Computed values

With DD-PBE0 on HSE06 geometries, we obtain for the V_Ga-Be_Ga complex in monoclinic gallium oxide (charge -1, spin 1/2, on the Ga site with 4 O at a mean 1.84 Å and the Ga site with 6 O at a mean 2.00 Å, about C1 symmetry, nucleus: O with 1 O at 1.30 Å and 1 Ga at 1.97 Å, 1.3 Å from the atom with the most spin) (remark: this charge is never the stable one; the ground state is unsure) an isotropic ¹⁷O hyperfine coupling a of -45.4 MHz, an axial ¹⁷O hyperfine coupling b (A∥ = a + 2b) of -78.8 MHz, a quadrupole coupling eQVzz/h of ¹⁷O of -13.6 MHz and a net spin on the atom (in its Voronoi cell) of 0.443 electrons.
With harmonic transition-state theory on r²SCAN+rVV10//rev-vdW-DF2, we obtain for the dissociation of adsorbed AlCl3 into adsorbed AlCl2 and Cl on Al/Sc-terminated Al3Sc(111) with 7.7 preadsorbed Br atoms per nm² (A = 1.16 nm²) (remark: the same calculation in rev-vdW-DF2 missed its lab check on clean surfaces' barriers; the saddle has no imaginary mode on a rigid slab; may be too fast, as any rise to the separated fragments isn't counted) a log10 of the forward rate constant in s⁻¹ (200 °C) of -0.5, a log10 of the forward rate constant in s⁻¹ (300 °C) of 1.7, a log10 of the forward rate constant in s⁻¹ (400 °C) of 3.1 and a log10 of the reaction probability per collision from the gas (300 °C, if the layer doesn't block it) of -8.9.
With ωB97X-D3(BJ), we obtain for the protolytic elimination of CH4 from Al(CH3)ClI + HI to form AlClI2 in the gas phase a H-C distance (new bond in the second product) of 1.10 Å and a H-C Mayer bond order (new bond in the second product) of 1.00.
With r²SCAN+rVV10, we obtain for Na in place of Zn at the 180° domain wall on (21-30) in wurtzite ZnO (an IDB* with a kink every 2½ cells, whose step moves those kinks, charge -1, one defect per 89 Å² of wall) (remark: not checked against measurements; uncorrected for its images' field, which can attract the wall) a binding energy to the wall (positive if they attract) of 0.094 eV and a size of its energy difference between the two domains of 0.000 eV.
With rev-vdW-DF2, we obtain for the band of the Hf-O stretch of O bonded to Hf and Zn (mixed with the Zn-O stretch of O bonded to Hf and Zn; Si-O stretch of OH bonded to Si; one mode per cell) at the reacting site after the step Zn-O-H* + HfCl4 → Zn-O-HfCl3* + HCl (earlier: ZnMe2 binds at O-H and loses Me as CH4, then H2O replaces the grafted group's Me with OH, releasing CH4) on Q³ α-cristobalite SiO2(101) surface (4.9 SiOH nm⁻²) (simulation cell of 1.6 nm²) (remark: the product may have lower forms) a mean length of the stretching bonds of 1.860 Å.
With r2SCAN, we obtain for Ca-Hf co-doped h-BN-like GaN (16.7% Ca, 16.7% Hf of cation sites), constrained to be planar (film constrained in plane to the (0001) net of the wurtzite phase, equibiaxial strain 0%, alloy modeled by one Ga32Ca8Hf8N48 SQS) (remark: not checked against measurements) an energy relative to the wurtzite film of 334.0 meV per formula unit.
Calculations on the N_O-Al_Zr complex in HZO (space group #7) (polar orthorhombic phase, Hf and Zr in alternate (001) planes, charge +3, spin 1/2, on the O site with 1 Hf and 2 Zr at a mean 2.11 Å, about C1 symmetry, nucleus: Hf with 7 O at 2.06 to 2.30 Å, 3.1 Å from the atom with the most spin) with DD-PBE0 on HSE06 geometries (remark: the isotropic part lacks core polarization) yield an isotropic ¹⁷⁷Hf hyperfine coupling a of 20.2 MHz and an axial ¹⁷⁷Hf hyperfine coupling b (A∥ = a + 2b) of 2.88 MHz.
With r2SCAN, we obtain for Cu at the Σ3 (112)[1-10] symmetric tilt grain boundary of bcc W (A = 0.74 nm² per solute) (remark: this method missed its lab check) a segregation energy from a substitutional site in bulk W (negative if bound) (most stable site) of -0.45 eV.
With HSE06 on r²SCAN geometries, we obtain for a Ga atom (neighbours O at 1.83, 1.84, 1.91, 1.92 and 2.32 Å; nearest metal Zn at 3.08 Å; 4.8 Å from the defect) at an O vacancy holding one H (charge 0; as H on metal; the missing O was bonded to 2 Ga and 2 Zn; nearest metals Zn at 1.9 Å, Ga at 2.0 Å, Zn at 2.4 Å, Ga at 2.4 Å and Zn at 3.4 Å) in non-crystalline Ga-Zn oxide of metal composition Ga:Zn = 2:1 (remark: a learned potential made the glass; it may ionize in a larger cell; this form is never the stable one in HSE06) a net s spin on the atom (in its PAW sphere) of 0.006 electrons, a net p spin on the atom (in its PAW sphere) of 0.005 electrons and a net d spin on the atom (in its PAW sphere) of 0.001 electrons.
Calculations on chlorine diffusing interstitially in hafnium (space group #194) (along the fastest diffusion direction, in the (001) plane) with r²SCAN+rVV10 + harmonic transition-state theory on rescaled r²SCAN geometries and vibrations (remark: not checked against measurements) yield a log10 of the diffusivity in m²/s (100 °C) of -34.1, a log10 of the diffusivity in m²/s (400 °C) of -21.6, a log10 of the diffusivity in m²/s (800 °C) of -15.7, an activation energy of diffusion (Arrhenius slope at 400 °C) of 2.10 eV and a log10 of the diffusion prefactor D0 in m²/s (400 °C) of -5.8.
With r2SCAN, we obtain for an O atom (bonded to 3 In and 1 Zn; 2.99 Å from the defect) at two interstitial H from a split H2 (charge 0; as one H on metal and a hydroxyl; the metals nearest to either H are Zn at 1.6 Å, Zn at 2.4 Å, In at 2.5 Å, Zn at 2.6 Å and In at 2.7 Å) in amorphous In-Zn oxide (In:Zn = 2:1) (remark: not checked against measurements; a learned potential made the glass; with the core hole its sign may differ) an initial-state O 1s binding-energy shift (relative to its element's mean in the defect-free film) of -0.20 eV and an initial-state O 1s binding-energy shift (relative to the same atom without the defect) of 0.06 eV.
With r2SCAN, we obtain for a Ga atom (bonded to 5 O; 3.16 Å from the defect) at an O vacancy with one H 2.3 Å away (charge -1; as H on metal; the missing O was bonded to 3 In and 1 Ga; the metals nearest to the vacant site are In at 1.9 Å, In at 1.9 Å, Ga at 2.1 Å, In at 2.6 Å and Ga at 3.6 Å) in amorphous InGaZnO4 (remark: such values missed their lab check; a learned potential made the glass; it may ionize in a larger cell; metals trap two of the electrons, and in HSE06 such forms are almost never as stable as charge +1) a quadrupole coupling C_Q of ⁷¹Ga of -21.5 MHz and a field-gradient asymmetry η of 0.47.